First-principles data

| Crystal | System | Method | Remark | Thermochemical threshold energy at 0 K [eV] |
|---|---|---|---|---|
| gas-phase dissociative electron attachment e⁻ + Sn(OMe)3 → Sn(OMe)2⁻ + OCH3 | - | PBE0-D3(BJ)//ωB97X-D3(BJ) | not checked against measurements | 0.40 |
| the gas-phase dissociative ionization e⁻ + CF2ICF2I → CF2ICF2⁺ + I + 2 e⁻ | parent molecule: tetrafluoro-1,2-diiodoethane | ωB97M-V//ωB97X-D3(BJ) | - | 10.58 |
| gas-phase reaction e + GeOI<sub>2</sub> → GeOI⁺ + I + 2e with rearrangement of the fragment ion | - | ωB97M-V//ωB97X-D3(BJ) | not checked against measurements | 9.93 |
| gas-phase dissociative electron attachment e⁻ + AsMe2Ph → AsMePh + CH3⁻ | - | PBE0-D3(BJ)//ωB97X-D3(BJ) | not checked against measurements | 2.65 |
| gas-phase ion-pair formation e⁻ + Br2 → Br⁺ + Br⁻ + e⁻ | parent molecule: bromine | ωB97M-V//ωB97X-D3(BJ) | not checked against measurements | 10.27 |
| the gas-phase dissociative ionization e⁻ + InCl2I → InClI + Cl⁺ + 2 e⁻ | - | CCSD(T)//ωB97X-D3(BJ) | not checked against measurements | 16.54 |
| gas-phase dissociative electron attachment e⁻ + NiCp → Ni⁻ + Cp | - | B2GP-PLYP-D3(BJ)//ωB97X-D3(BJ) | not checked against measurements | 1.89 |
| the gas-phase dissociative ionization e⁻ + Ti(OMe)3 → Ti(OMe)2 + OCH3⁺ (rearranged) + 2 e⁻ | - | CCSD(T)//ωB97X-D3(BJ) | not checked against measurements | 11.98 |
| ionizing collision of an electron with a free InCl(AsH<sub>3</sub>) molecule producing In(AsH<sub>3</sub>) + Cl⁺ + 2e | - | B2GP-PLYP-D3(BJ)//ωB97X-D3(BJ) | not checked against measurements | 17.38 |
| the gas-phase dissociative ionization e⁻ + EtCOOH → CH2C(O)OH⁺ (rearranged) + CH3 + 2 e⁻ | parent molecule: propionic acid | r2SCAN-D4//ωB97X-D3(BJ) | - | 11.77 |
| the gas-phase ion-pair formation e⁻ + As(iPr)Cl2 → AsCl2⁻ + iPr⁺ + e⁻ | - | r2SCAN-D4//ωB97X-D3(BJ) | not checked against measurements; a ground state's spin is unsure | 8.06 |
| I⁻ production by DEA to gas-phase CHI<sub>3</sub> with CHI<sub>2</sub> as the neutral fragment | - | B2GP-PLYP-D3(BJ)//ωB97X-D3(BJ) | not checked against measurements | -0.98 |